Simulation summary

When a 4-atom Bi cluster on CH₃-terminated Si(111), with one CH₃ per top-layer Si atom (lowest-energy isomer identified, without surface reaction) is calculated with r²SCAN+rVV10 (remark: this method missed its lab check), the binding energy per atom relative to isolated adatoms (positive = bound) is 1.91 eV, the single-atom removal energy, referenced to an isolated adatom on the surface is 3.32 eV, the binding energy per atom relative to free atoms (positive = bound) is 2.07 eV and the dissociation energy into adsorbed 2-atom and 2-atom clusters is 3.27 eV. We ran r²SCAN+rVV10 on Al_5 on hydroxylated monoclinic HfO₂(1̄11), terminal OH density 2.3 nm⁻², bridging OH density 2.3 nm⁻² (lowest-energy isomer identified, without surface reaction) (remark: this method missed its lab check) and found that its binding energy per atom relative to isolated adatoms (positive = bound) is 0.35 eV, its single-atom removal energy, referenced to an isolated adatom on the surface is 0.58 eV, its E_form per atom (vs. bulk metal) is 0.95 eV and its binding energy per atom relative to free atoms (positive = bound) is 2.79 eV. We ran rev-vdW-DF2 on bismuth cluster (n = 2) on a bare GaN(101̄0) substrate (lowest-energy isomer identified, without surface reaction) (remark: the same calculation in r2SCAN+rVV10 missed its lab check) and found that its binding energy per atom relative to isolated adatoms (positive = bound) is 0.73 eV, its single-atom removal energy, referenced to an isolated adatom on the surface is 1.46 eV and its binding energy per atom relative to free atoms (positive = bound) is 3.00 eV. We ran RPBE on a 5-atom Ti cluster on bare tetragonal W2N(001), of the β-Mo2N type (lowest form found, unreacted with the surface) (remark: the same calculation in r2SCAN+rVV10 missed its lab check; the intact adatom is only metastable; a larger cell may hold a lower, longer shape; rests on an intact structure that is metastable against reacting with the surface; the surface is metastable, as it has a lower form) and found that its binding energy per atom relative to isolated adatoms (positive = bound) is 0.44 eV and its single-atom removal energy, referenced to an isolated adatom on the surface is 0.31 eV. When a 5-atom tantalum cluster supported on clean CoSi₂(111) with Si-Co-Si trilayer termination (lowest-energy isomer identified, without surface reaction) is calculated with RPBE (remark: the same calculation in r2SCAN+rVV10 missed its lab check; a larger cell may hold a lower, longer shape), the binding energy per atom relative to isolated adatoms (positive = bound) is -0.77 eV, the E_form per atom (vs. bulk metal) is 0.74 eV and the binding energy per atom relative to free atoms (positive = bound) is 6.74 eV. When Ni_3 on clean C54 TiSi₂(001) (lowest-energy isomer located, incl. any surface reaction) is calculated with r²SCAN+rVV10 (remark: this method missed its lab check; may include a change of the surface itself; it reacts with the surface, and a lower structure may well be missing; the thin slab distorts; the surface is metastable, as it has a lower form), the binding energy per atom relative to isolated adatoms (positive = bound) is 0.26 eV, the E_form per atom (vs. bulk metal) is -0.93 eV and the binding energy per atom relative to free atoms (positive = bound) is 5.78 eV. We ran r²SCAN+rVV10 on tungsten cluster (n = 3) on a bare RuAl(110) substrate (lowest-energy isomer identified, without surface reaction) (remark: this method missed its lab check; the program warned about an electronic state; the slab's magnetism may be an artefact) and found that its binding energy per atom relative to isolated adatoms (positive = bound) is 0.20 eV, its single-atom removal energy, referenced to an isolated adatom on the surface is 0.28 eV, its E_form per atom (vs. bulk metal) is 1.90 eV and its binding energy per atom relative to free atoms (positive = bound) is 6.45 eV. When In2/Ir(111) (lowest-energy isomer identified, without surface reaction) is calculated with PBEsol (remark: the same calculation in r2SCAN+rVV10 missed its lab check), the binding energy per atom relative to isolated adatoms (positive = bound) is 0.03 eV, the single-atom removal energy, referenced to an isolated adatom on the surface is 0.05 eV and the binding energy per atom relative to free atoms (positive = bound) is 3.62 eV. When SiO₂(101)-supported Sb_5 (α-cristobalite phase, 2.4 –OSiMe3 and 2.4 –OH per nm² of surface) (lowest-energy isomer identified, without surface reaction) is calculated with r²SCAN+rVV10 (remark: this method missed its lab check; an atom lies within the surface; includes the cost of raising sunken adatoms to the surface), the binding energy per atom relative to isolated adatoms (positive = bound) is 2.00 eV. When a 4-atom Nb cluster on β-Si3N4(10-10) with 4.5 NH2 and 4.5 NH per nm² (lowest form found, unreacted with the surface) is calculated with PBEsol (remark: the same calculation in r2SCAN+rVV10 missed its lab check; rests on an intact structure that is metastable against reacting with the surface), the binding energy per atom relative to isolated adatoms (positive = bound) is 2.86 eV, the E_form per atom (vs. bulk metal) is 2.96 eV and the dissociation energy into adsorbed 2-atom and 2-atom clusters is 3.73 eV. We ran HSE06+D3(BJ)//r²SCAN+rVV10 on the Zn_6 cluster on the clean wurtzite ZnO(101̄0) surface (lowest-energy isomer identified, without surface reaction) (remark: the same calculation in r2SCAN+rVV10 missed its lab check; a larger cell may hold a lower, longer shape) and found that its binding energy per atom relative to isolated adatoms (positive = bound) is 0.09 eV, its binding energy per atom relative to free atoms (positive = bound) is 1.01 eV and its dissociation energy into adsorbed 4-atom and 2-atom clusters is 0.62 eV. When Co_5 cluster on TiN(111) with a full O termination in N lattice positions, H on every third O (lowest-energy isomer identified, without surface reaction) is calculated with r²SCAN+rVV10 (remark: this method missed its lab check; a larger cell may hold a lower, longer shape; rests on an intact structure that is metastable against reacting with the surface; an idealized termination), the binding energy per atom relative to isolated adatoms (positive = bound) is 0.99 eV, the single-atom removal energy, referenced to an isolated adatom on the surface is 1.51 eV, the binding energy per atom relative to free atoms (positive = bound) is 2.77 eV and the dissociation energy into adsorbed 3-atom and 2-atom clusters is 2.16 eV. When a 2-atom niobium nucleus on the surface of monolayer WSe₂ (lowest-energy isomer identified, without surface reaction) is calculated with PBEsol (remark: the same calculation in r2SCAN+rVV10 missed its lab check; the intact adatom is only metastable), the binding energy per atom relative to isolated adatoms (positive = bound) is 1.33 eV and the single-atom removal energy, referenced to an isolated adatom on the surface is 2.66 eV. When a 5-atom Zn nanocluster on a bare rutile TiO₂(110) support (lowest-energy isomer identified, without surface reaction) is calculated with PBEsol (remark: the same calculation in r2SCAN+rVV10 missed its lab check; depends on the slab's thickness), the binding energy per atom relative to isolated adatoms (positive = bound) is 0.65 eV, the single-atom removal energy, referenced to an isolated adatom on the surface is 0.43 eV, the E_form per atom (vs. bulk metal) is 0.68 eV, the binding energy per atom relative to free atoms (positive = bound) is 0.90 eV and the dissociation energy into adsorbed 3-atom and 2-atom clusters is 0.06 eV. We ran r²SCAN+rVV10 on Mg3/Ag(111) (lowest-energy isomer identified, without surface reaction) (remark: this method missed its lab check) and found that its binding energy per atom relative to isolated adatoms (positive = bound) is 0.14 eV, its single-atom removal energy, referenced to an isolated adatom on the surface is 0.34 eV, its E_form per atom (vs. bulk metal) is 0.14 eV and its binding energy per atom relative to free atoms (positive = bound) is 1.67 eV. When a 2-atom niobium cluster on oxygen-covered Mo(110) (1/2 monolayer, three-fold hollows, 2×1) (lowest-energy isomer located, incl. any surface reaction) is calculated with RPBE (remark: the same calculation in r2SCAN+rVV10 missed its lab check; it reacts with the surface, and a lower structure may well be missing), the binding energy per atom relative to isolated adatoms (positive = bound) is 1.10 eV, the E_form per atom (vs. bulk metal) is 0.04 eV and the binding energy per atom relative to free atoms (positive = bound) is 6.35 eV.